When Ni$_{2}$AsBi in P$\bar{6}$m2 is calculated with r2SCAN, the average DOS within approximately ±0.2 eV of the Fermi level is 0.564 states/eV per atom and the average band velocity magnitude at E$_{F}$ is 5.954 10⁵ m/s.
When the (100) surface of PdSn in Pnma (12.3 Å film) is calculated with r2SCAN (remark: doubtful), the average DOS within approximately ±0.2 eV of the Fermi level is 0.360 states/eV per atom.
We ran r2SCAN on the (010) surface of TiTaAl4 in Amm2 (7.8 Å film) and found that its average DOS within approximately ±0.2 eV of the Fermi level is 0.459 states/eV per atom.
When a (10$\bar{1}$0)-oriented Ta$_{2}$N surface in P$\bar{3}$m1 (8.1 Å thick film) is calculated with LDA, the average DOS within approximately ±0.2 eV of the Fermi level is 0.642 states/eV per atom.
When a (110)-oriented Al$_{2}$MnCu surface in P4/mmm (6.0 Å thick film) is calculated with PBEsol, the average DOS within approximately ±0.2 eV of the Fermi level is 0.527 states/eV per atom, the spin polarization around the Fermi energy is -46.08 % and the max. atomic spin moment m$_{s}$ is 3.056 Bohr magnetons.
When a slab model of the (010) surface of ordered Hf$_{0.5}$Zr$_{0.5}$Si (~11 Å thick, indexed on the ordered crystal's axes, outermost Zr replaced by Ti) is calculated with PBE, the average DOS within approximately ±0.2 eV of the Fermi level is 0.618 states/eV per atom, the spin polarization around the Fermi energy is -2.52 % and the max. atomic spin moment m$_{s}$ is 0.489 Bohr magnetons.
When a (110)-oriented ordered Sn$_{0.5}$Ge$_{0.5}$Sb surface in I$\bar{4}$2d (5.7 Å thick film) is calculated with LDA (remark: doubtful), the average DOS within approximately ±0.2 eV of the Fermi level is 0.248 states/eV per atom.
We ran r2SCAN on the (100) surface of PtNiAl2 in P21 (4.7 Å film) and found that its average DOS within approximately ±0.2 eV of the Fermi level is 0.435 states/eV per atom.